DFT results

| Compound | Symmetry | Case | Theory | Remark | Result |
|---|---|---|---|---|---|
| amorphous HfO2 on amorphous In3GaZn2O8 | - | O atom (bonded to 1 H at 1.01 Å, 2 Hf at 2.27 to 2.33 Å and 1 In at 2.36 Å; bonded to the added H; 0.5 Å into the amorphous HfO2 from the interface) at an O vacancy with added 2 H (charge +4; at the interface) in a stack | PBEsol ΔSCF on HSE06 geometries | atoms' shifts narrowly missed their lab check; one small model of the interface; includes a wider rearrangement of the stack; the passivant doesn't stay bonded at the defect | oxygen 1s binding energy minus its average over the interior of the amorphous HfO2 lacking the defect 1.58 eV; O 1s initial-state shift with respect to the average binding energy in the interior of the amorphous HfO2 without the defect 1.39 eV; total minus initial-state O 1s BE shift, both measured from the mean line inside the amorphous HfO2 with the defect absent 0.19 eV |
| the reaction SiI2N(C(CH3)(NCH3))(CH3)* → SiIN(C(CH3)(NCH3))(CH3)* + I* on Ni/Si-terminated NiSi(010) (axes b < a < c) | - | - | r²SCAN+rVV10//rev-vdW-DF2 | the same calculation in rev-vdW-DF2 missed its lab check | activation energy from the adsorbed reactant 0.05 eV |
| amorphous Ga-Zn oxide (Ga:Zn = 5:1) | - | O atom (neighbours Ga at 1.89 Å (which has 4 O), Ga at 1.93 Å (4 O), Ga at 2.07 Å (4 O); 3.15 Å from the defect) at an O vacancy (charge +2; the missing O was bonded to 2 Ga and 2 Zn; nearest metals Ga at 2.2 Å, Ga at 2.4 Å, Zn at 2.5 Å, Zn at 2.8 Å and Ga at 3.4 Å) | LAK on r²SCAN geometries | such values missed their lab check; a learned potential made the glass | ¹⁷O QCC (C_Q) 5.78 MHz; asymmetry parameter of the nuclear quadrupole interaction 0.48 |
| cubic Y2O3 | Ia-3 | N on O's site next to N on O's site, charge +1, spin 1/2, about C2 symmetry, nucleus: O with 4 Y at 2.23 to 2.34 Å, 4.63 Å from the atom with the most spin, mean of 4 alike | r²SCAN on HSE06 geometries | in a test radical the isotropic part was over 25% off the all-electron value | ¹⁷O isotropic hyperfine coupling constant -2.89 MHz; axial component of the ¹⁷O hyperfine tensor, (A∥ − A_iso)/2 -0.86 MHz |
| initially bare monoclinic HfO2(-111), then modified (O replaced by 2 F: 10.7 per nm²) | - | recoil ejection of HfF2 from the surface, kick along the outward normal to the group HfF2 as a whole, which has 4 Hf-F bonds to the surface and whose Hf lies 1.63 Å below the highest atom, 1.31 nm² cell at 0 K | RPBE on r²SCAN geometries | not checked against measurements | unrelaxed removal energy of neutral HfF2 (all atoms fixed) 13.45 eV |
| amorphous In-Ga oxide (In:Ga = 1:2) | - | O atom (bonded to 1 In and 2 Ga; 3.52 Å from the defect) at interstitial H (charge +1; as a hydroxyl; nearest metals Ga at 2.5 Å, In at 2.6 Å, Ga at 2.6 Å, In at 2.7 Å and In at 2.9 Å) | HSE06 on r²SCAN geometries | such values missed their lab check; a learned potential made the glass | ¹⁷O QCC (C_Q) 3.21 MHz |
| copper (Cu) | Fm-3m | (111) cleavage with S replacing Cu atoms at the fracture plane, S coverage 6.03 atoms nm⁻² or 1 per 3 primitive 1×1 cells, no net cell charge, cleavage through a 2.06 Å interlayer gap | DFT-r2SCAN | this method missed its lab check | change in relaxed work of separation per S atom (bulk-to-surface segregation energy, negative if embrittling) -1.64 eV; relaxed (W_sep − W_sep,pure)/W_sep,pure -50.5 % |
| Q³ α-cristobalite SiO2(101) surface (4.9 SiOH nm⁻²) | - | band of the scissor of CH2 bonded to C and N (mixed with the scissor of CH2 bonded to two C; 3 modes per cell) at the reacting site after the step O-H* + SiMe3(NC4H8) → O-SiMe2(NC4H8)* + CH4, supercell cross-section 1.6 nm² | rev-vdW-DF2 | not checked against measurements; the product may have lower forms | surface-normal component of the infrared intensity per cell 1.4 km/mol |
| the aqueous cleavage of the Ta-O bond of TaO(OH)2-OTaO(OH)2 (a cluster model of Ta2O5) by HF2⁻ with NH4⁺ | - | 3 further explicit waters, etchant at 1 mol/L, its parts already together, a path on which the metal first binds the new group | PBE0-D3(BJ)/SMD//B3LYP-D4 | this method missed its lab check; the vibrations don't confirm a saddle; includes the metal's uptake of water; the metal may hold too few waters; forms with a further bridge, which can be much lower, were left out | ΔG‡(TS2) with respect to the separated reactants for Ta–F bond formation at 25 °C -84.2 kJ/mol |
| interstitial Sr in a-Si:H with 10 at.% H | - | lowest-energy site per supercell, averaged over supercells | r²SCAN+rVV10 on r²SCAN geometries | not checked against measurements; a learned potential made the glass; a charge between them is left out, as it didn't stay on the guest | ε(0/2+) − E_v 0.53 eV |
| vitreous Y2Si2O7 | - | one triplet O2 molecule, at one cell's bottleneck, in a ring of 2 Y, 4 Si and 6 O atoms, centred 1.34 Å from the nearest atom of the undisturbed glass, closest contact O to O 2.39 Å, at the transition state | r²SCAN+rVV10 | a learned potential made the glass; bonds of the glass change; the search can miss sites where the gas takes an electron or reacts; a lower path may be missing | rigid-host harmonic ω_max of the guest 1530 cm⁻¹; 2nd highest harmonic frequency of the guest (host atoms fixed) 320 cm⁻¹; ω_harm of the guest (3rd highest mode, fixed host) 280 cm⁻¹; 4th highest harmonic vibrational wavenumber of the guest in the rigid glass 220 cm⁻¹; 5th highest harmonic vibrational wavenumber of the guest in the rigid glass 140 cm⁻¹ |
| aqueous cleavage of the Si-O bond of Si(CH3)2-O in the ring Si(CH3)2O(SiH2O)3 (a cluster model of a low-k organosilicate) by acid hydrolysis with H3O⁺ | - | 3 additional explicit H₂O, etchant at 1 mol L⁻¹, associative reaction path | ωB97M-V/SMD//B3LYP-D4 | this method missed its lab check; a structure keeps a stray imaginary mode; probably too high, as the hydronium must stay beside the bond | electronic energy of the intermediate adduct with respect to the isolated reactants 30.0 kJ/mol |
| In-Zn-O in the amorphous phase (In:Zn at. ratio 1:2) | - | O atom (bonded to 3 In; 2.98 Å from the defect) at an O vacancy holding one H (charge +1; as H on metal; the missing O was bonded to 2 In and 2 Zn; nearest metals Zn at 1.9 Å, In at 2.3 Å, Zn at 2.6 Å, In at 2.7 Å and Zn at 3.1 Å) | DFT-r2SCAN | not checked against measurements; a learned potential made the glass; without the cell's charged background, about 0.2 eV higher per unit of positive charge; with the core hole its sign may differ | initial-state ΔBE(O 1s) vs. the O mean in the defect-free film -0.39 eV; initial-state O 1s core-level binding energy shift relative to the same atom in the defect-free structure 0.09 eV |
| elementary step N(CH3)2* → CH3NCH2* + H* on the Al termination of Al3Ti(110) at 11.4 nm⁻² C precoverage | - | cell cross-section 1.4 nm^2 | harmonic transition-state theory on r²SCAN+rVV10//rev-vdW-DF2 | the same calculation in rev-vdW-DF2 missed its lab check on clean surfaces' barriers; the surface itself rearranges; the barrier may be too high, as the path starts above the reactants' lowest state; may include a further rebuilding of the surface | log10 of the reverse rate coefficient in s⁻¹ per surface site at 300 °C, for unit coverages of the reacting species 5.0 |
| Ga vacancy near the pseudomorphic In0.5Ga0.5As/InP(001) interface | - | distance from interface 1 into In0.5Ga0.5As = 8.1 Å, 4 bonds to As | DFT-HSE06 | one site in one model; the defect moves or rebonds away from this site; not converged with the cell's size; this method missed its lab check | effective correlation energy U_eff at charge state +2 -0.70 eV; effective correlation energy U_eff at charge state +1 1.49 eV |
| beta-gallium(III) oxide | - | strontium atom occupying a gallium lattice site (Sr_{Ga}), Ga site surrounded by 6 O atoms averaging 2.00 Å away, m_tot(q = +2) = 1 μB, m_tot(q = +1) = 2 μB | DD-r²SCAN | the same atoms are lower as another defect; the spin is unsure; may be a broken-symmetry spin state; the host also self-traps holes; such values missed their lab check | vertical absorption energy for exciting a valence band electron to the defect at charge +2 2.31 eV |
| the reaction Ru(dmpd)2* → Ru(dmpd)* + dmpd* on Ru(10-15) precovered with 5.9 O per nm² | - | 1.69 nm² cell, dmpd: 2,4-dimethylpentadienyl | optB88-vdW//rev-vdW-DF2 | the same calculation in rev-vdW-DF2 missed its lab check on clean surfaces' barriers; the layer rearranges into a higher form than its reference, and a lower one may exist; the search may have missed a lower arrangement of the layer; only an estimate, as no saddle converged; DFT didn't follow the whole path | activation energy from the adsorbed reactant 0.39 eV; saddle-point energy with respect to the gaseous reactant -2.33 eV |
| trinickel silicide (Ni3Si) | Pm-3m | potassium atom occupying a silicon lattice site (K_{Si}) | optB86b-vdW on r²SCAN geometries | not checked against measurements | K impurity formation energy, referenced to bulk K and bulk Si 6.33 eV |
| (0001) face of beta-Si3N4 carrying 6.0 NH2 sites and 6.0 NH sites per nm² | - | band of the wag of CH2 bonded to C and Ru (the lower in wavenumber of 2 such; one mode per cell) at the reacting site after the step Ru(dmbd)(CO)3 → Ru(dmbd)(CO)2* + CO (dmbd = 2,3-dimethylbutadiene), supercell cross-section 1.5 nm² | r²SCAN+rVV10 | the product may have lower forms | contribution of the assigned motion to the band 74 % |
| Mn substituting for Ru at the Σ9 (221)[1-10] symmetric tilt grain boundary in CsCl-type RuAl | - | 1.25 solute atoms per nm² | DFT-PBEsol | not checked against measurements | segregation energy at the most favorable site relative to the corresponding bulk RuAl site, negative if segregating -0.30 eV |
| wurtzite GaN | P63mc | O on N's site next to a vacancy of Ga, net spin 2 μB at charge 0 and 1 μB at charge -1 | DD-r²SCAN | the spin is unsure; such values missed their lab check | vertical emission energy for radiative electron capture at charge state 0 1.32 eV; vertical absorption energy for exciting an electron from the defect at charge -1 to the conduction band 2.53 eV; vertical PL energy, valence band hole captured by the defect at q = -1 1.16 eV; vertical absorption energy for exciting a valence band electron to the defect at charge 0 2.37 eV |
| wurtzite AlN | P63mc | B on Al's site next to Ca on Al's site, charge 0, spin 1/2, about Cs symmetry, nucleus: Al with 4 N at 1.87 to 1.92 Å, 1.92 Å from the atom with the most spin | PBEsol on HSE06 geometries | - | ²⁷Al quadrupolar coupling constant 4.56 MHz; net unpaired spin inside the atomic Voronoi polyhedron 0.003 electrons |
| 4H-silicon carbide | - | potassium atom occupying a silicon lattice site (K_{Si}), 4H polytype, quasi-cubic Si site, q = +1, spin moment 2 μ_B, without phonon-carrier scattering, isotropic average | PBEsol (partly with r²SCAN force constants) + T-matrix and Boltzmann transport | the same calculation in r2SCAN missed its lab check on dopants that give free carriers; the defect's scattering is probably a little low; leaves out scattering by the defect's spin or reorientation; from a small supercell, whose images affect the defect strongly | phononic thermal conductivity at 300 K with 1 × 10¹⁷ defects per cubic centimeter 420 W m⁻¹ K⁻¹; phonon thermal conductivity at 300 K and a defect density of 1 × 10¹⁸ cm⁻³ 386 W m⁻¹ K⁻¹; phonon thermal conductivity at 300 K and a defect density of 1 × 10¹⁹ cm⁻³ 274 W m⁻¹ K⁻¹; lattice thermal conductivity κ_L (300 K, 1e20 defects/cm³) 121 W m⁻¹ K⁻¹ |
| reactant complex of the gas-phase reaction Hf(CH3)2Cp2 + Si(OH)(OSiH3)3 → Hf(CH3)2Cp(OH) + Si(OSiH3)3(cyclo[CHCHCHCHCH]) | - | singlet; second reactant: a molecular model of a lone silanol; surface modeled: silica | ωB97X-D3(BJ) | - | r_Hf–C (bond cleaved in the reaction) 2.49 angstrom; Mayer bond order of the Hf–C bond broken in the reaction 1.74; r_Si–O (bond cleaved in the reaction) 1.62 angstrom; Mayer bond order of the Si–O bond broken in the reaction 1.34; Hf–O distance (bond formed in the reaction) 4.06 angstrom; Mayer bond order of the new Hf–O bond made by the reaction 0.00 |